Calculated properties

Compound & Space group & System & Method & Result \\
\hline
PdNiIn3 & P-3m1, trigonal & - & PET-OMat-S (machine-learned potential) & compression modulus 88 GPa \\
Sc2I3 & C2/m, monoclinic & neutral vacancy on the I sublattice (site 1 of 3), supercell size: 30 atoms & r2SCAN+D3(BJ) & avg. 1NN radial relaxation around the defect (+ outward, − inward) 0.013 Å; largest atomic shift in the host crystal 0.211 Å \\